Calculated properties

formula  system  theory  remark  result
interstitial H in amorphous In-Ga-Zn oxide (In:Ga:Zn = 1:3:6)  154-atom sample no. 5, Fermi level at the conduction band minimum, against ½H2  HSE06 (relaxed in HSE06)  a learned potential made the glass; not checked against measurements; includes a lasting rearrangement of the glass  formation energy E_f at the most favorable site for OH with two neighboring trapped electrons at charge -1 0.34 eV
O vacancy near the amorphous SiO2/amorphous InGaZnO4 interface  6.4 Å into the amorphous InGaZnO4 from interface 1, total charge +2, reaction: H in the O vacancy + H on a nearby anion → the vacancy + H2  r²SCAN  one path at one site in one model; the reactants have a lower arrangement; only H's modes are counted, with one too many at the saddle; not checked against measurements  zero-point energy contribution to the forward reaction barrier for hydrogen (¹H) -0.111 eV; ΔE_ZPE‡ (forward, D) -0.078 eV; ZPE correction to the reverse activation energy (H) -0.024 eV; zero-point shift of the backward barrier, ²H -0.017 eV; zero-point energy correction to the reaction energy, with hydrogen -0.087 eV; zero-point vibrational energy (ZPVE) correction to the energy of reaction, deuterium case -0.061 eV